Calculated properties

Within HSE12, Ag2As2La (space group P-3m1) (in the Mg2LaAs2 lattice) is found to have a DOS near EF (about ±0.2 eV) of 0.448 states/eV per atom.